Calculated properties

With DFT-r2SCAN, we obtain for monoclinic Cu₂Sc₂SO₃ [Cm] a mean distance from the Sc site to its first shell of neighbours of 2.122 Å.